Simulation summary

compound  symmetry  system  method  remark  mean electron mass [electron masses]
cubic SbGaO3  Pm-3m  -  mBEEF  -  0.18
rhombohedral TiSn3S7Se  R3m  uniaxially strained by -2% along [0001]  r2SCAN  -  0.57
rhombohedral B5SbAs4  R3m  -  r2SCAN-L  -  0.31
rhombohedral CsFeF6  R-3  -  PBEsol  doubtful  5.07
monoclinic tritin tetraoxide  P2_1/c  -  AK13  -  0.63
monoclinic La2ScAlO6  C2/m  -  r2SCAN  -  0.92
tetragonal SrPbSn2O6  I-42m  biaxially strained by +3% in the (100) plane  WC  -  0.44
orthorhombic calcium disulphide  Pna2_1  -  r2SCAN  -  0.78